First-principles data

DFT-HSE06 gives Al on Hf's site near the interface of amorphous HfO2 on amorphous Al2O3 (2.2 Å into the amorphous HfO2 from interface 2, at a site bonded to 6 O) (remark: one site in one model; involves a charge at which the stack's own anions bond to each other; not converged with the cell's size; this method missed its lab check; includes rebonding) a configuration-coordinate difference ΔQ between the +1 and -1 charge states of 11.1 amu^½ Å.

LAK on r2SCAN geometries predicts that an O atom (bonded to 1 Ga and 2 Zn; 3.48 Å from the defect) at an O vacancy with one H 4.0 Å away (charge -1; as H on metal; the missing O was bonded to 2 Ga and 2 Zn; the metals nearest to the vacant site are Ga at 1.3 Å, Zn at 1.8 Å, Zn at 2.1 Å, Zn at 3.2 Å and Zn at 3.4 Å) in amorphous ternary oxide containing gallium and zinc in a mole ratio of 1 to 1 (remark: such values missed their lab check; a learned potential made the glass; metals trap two of the electrons) has a nuclear quadrupole coupling constant C_Q of ¹⁷O of 4.12 MHz.

LAK with a full core hole on r2SCAN geometries predicts that an O atom (neighbours Ga at 1.84 Å (which has 4 O), Ga at 1.86 Å (5 O), Ga at 2.04 Å (5 O)) in amorphous Ga2O3 (defect-free, quenched sample 5, 1 eV broadening, energy scale calibrated to ZnO's measured peak) (remark: not checked against measurements; a learned potential made the glass) has an absolute height of the 1st of 3 peaks in the oxygen K-edge absorption spectrum of 1.38 Mb, a σ_abs at O K-edge peak 2 of 3 of 0.75 Mb and an O K-edge XAS peak height (absolute cross section, 3rd of 3 peaks) of 0.67 Mb.

PW6B95-D3(BJ)//ωB97X-D3(BJ) predicts that the homogeneous gas-phase protolytic reaction between Rh(NH2)2F4 and NH3 producing Rh(NH2)3F3 and HF (remark: the same calculation in ωB97M-V missed its lab check on transition metals' reaction enthalpies; spin-contaminated) has an enthalpy of reaction at 298 K of -32.8 kJ/mol.

harmonic transition-state theory on r2SCAN+rVV10//rev-vdW-DF2 predicts that SiH2I2* → SiH2I* + I* over Si-terminated tetragonal WSi2(112) in the presence of 4.0 N(CH3)2 per nm² (1.24 nm² cell) (remark: the same calculation in rev-vdW-DF2 missed its lab check on clean surfaces' barriers; the barrier may be too high, as the path starts above the reactants' lowest state; the saddle has no imaginary mode on a rigid slab; the layer rearranges into a higher form than its reference, and a lower one may exist) has a log10 k_fwd (s⁻¹) at 200 °C of 3.8, a log10 k_fwd (s⁻¹) at 300 °C of 5.2, a log10 k_fwd (s⁻¹) at 400 °C of 6.2, a log10(k_rev/s⁻¹) at 300 °C, per site at unit coverages of -3.4 and a log10 γ (reaction probability per gas-phase collision with the surface, no blocking by the layer, 300 °C) of -8.2.

harmonic transition-state theory on optB88-vdW//rev-vdW-DF2 gives the reaction NHN* → N2* + H* on Rh(100) (remark: the same calculation in rev-vdW-DF2 missed its lab check on barriers) a log10 k_fwd (s⁻¹) at 200 °C of 5.9, a log10 k_fwd (s⁻¹) at 300 °C of 7.2, a log10 k_fwd (s⁻¹) at 400 °C of 8.2 and a log10(k_rev/s⁻¹) at 300 °C, per site at unit coverages of 2.7.

binary-encounter-Bethe (BEB) theory on G0W0 levels//ωB97X-D3(BJ) predicts that gaseous SnCl3(NC4H8) (name: trichloro(pyrrolidino)tin) (remark: this method missed its lab check) has a maximum total electron ionization cross section σ_max of 26.4 Å².

HSE06 ΔSCF on r2SCAN+rVV10 geometries gives a C atom (in C8H20N2Ti; bonded to 2 H, N and C; one of 4 alike) of the adsorbed product of the step O-H* + O-Ti(NEt2)3* → (O)2Ti(NEt2)2* + HNEt2 (earlier: Ti(NEt2)4 binds at O-H and loses NEt2 as HNEt2) on hydroxylated anatase TiO2(001), with 4.7 terminal OH per nm² (coverage 0.78 per nm²) (remark: not checked against measurements; the real surface's full reconstruction is left out; the product may have lower forms) a core-level C 1s binding-energy shift (relative to C bonded to 2 H, N and C in gaseous Ti(NEt2)4) of 0.33 eV.